Calculated properties

Task: estimate the derived from DFT (r2SCAN) result for CuCd2InSe4 (space group I-42m, no. 121).
Answer: r²SCAN bandgap before the G₀W₀ correction 0.28 eV

Q: What does derived from DFT (r2SCAN) give for HgCdTe2 (space group R3m)?
A: The r²SCAN bandgap before the G₀W₀ correction is 0.20 eV.